Computed values

Compound & Space group & Theory & E$_{form}$ [eV/atom] \\
\hline
MgTaO & P21/m & DFT-r2SCAN & -1.9 \\